First-principles data

crystal  symmetry  method  volume [Å³/atom]
NbMoS2Se2  Cm, no. 8  r2SCAN+D3(BJ)-ATM  19.9
HfTiRh6In4  Amm2, no. 38  r²SCAN  16.3
BaSrGe2  Pmc21  r2SCAN+D3(BJ)-ATM  30.3
Ga4NP2Sb  Fmm2, no. 42  GGA-PBEsol  19.0
CsKNa2Se2  P4mm  r²SCAN  31.6
Zn6Cd2SeTe7  Pmm2, no. 25  r²SCAN  29.4
4H-cadmium bromide  -  PET-MAD-S 1.6+D3(BJ) (machine-learned potential)  28.6
Pt8ZnIn5Ga2  Amm2, no. 38  GGA-PBEsol  16.4
Ba2AuP  Fm-3m, no. 225  GGA-PBEsol  28.9
Zr5GeN8  I-4, no. 82  r²SCAN  11.3
FeCo4PtNi6  Immm, no. 71  GGA-PBEsol  10.9
V2AlGa2  P1, no. 1  PET-MAD-S 1.6 (machine-learned potential)  14.3